Q: What does r2SCAN with half a core hole give for an O atom (neighbours Ga at 1.88 Å (which has 4 O), Ga at 1.90 Å (4 O), In at 2.24 Å (5 O), Zn at 2.45 Å (5 O)) in a-InGaZnO4 (cooling rate 3 K/ps) (melt-quench model no. 1, without defects, 1 eV smearing, energy calibration from the experimental ZnO peak position) (remark: such values missed their lab check; a learned potential made the glass)?
A: The peak energy of the O K-edge absorption (5th of 5 peaks) is 545.7 eV.

Task: estimate the LAK with a full core hole on r2SCAN geometries result for an O atom (neighbours Zn at 1.95 Å (which has 4 O), In at 2.11 Å (5 O), In at 2.18 Å (5 O), Zn at 2.21 Å (5 O); 2.82 Å from the defect) at an O vacancy (charge +2; the missing O was bonded to 1 In and 3 Zn; nearest metals Zn at 2.4 Å, Zn at 2.4 Å, Zn at 2.4 Å, In at 2.6 Å and Zn at 3.1 Å) in a-InGaZnO (In:Ga:Zn = 1:1:4) (broadened by 1 eV, energy scale aligned to the experimental peak of ZnO) (remark: such values missed their lab check; a learned potential made the glass; includes a lasting rearrangement of the glass).
Answer: peak energy of the O K-edge absorption (5th of 5 peaks) 544.3 eV

Q: What does r2SCAN with half a core hole give for an O atom (neighbours Zn at 1.98 Å (which has 6 O), In at 2.07 Å (6 O), In at 2.11 Å (6 O)) in a-InGaZnO (In:Ga:Zn = 5:1:3) (melt-quench model no. 1, without defects, 1 eV smearing, energy calibration from the experimental ZnO peak position) (remark: such values missed their lab check; a learned potential made the glass)?
A: The peak energy of the O K-edge absorption (5th of 5 peaks) is 541.3 eV.

Q: What does r2SCAN with a full core hole give for an O atom (neighbours Zn at 2.10 Å (which has 6 O), In at 2.11 Å (6 O), In at 2.20 Å (5 O), In at 2.28 Å (6 O)) in a-InGaZnO (In:Ga:Zn = 2:1:2) (melt-quench model no. 4, without defects, 1 eV smearing, energy calibration from the experimental ZnO peak position) (remark: such values missed their lab check; a learned potential made the glass)?
A: The peak energy of the O K-edge absorption (5th of 5 peaks) is 546.5 eV.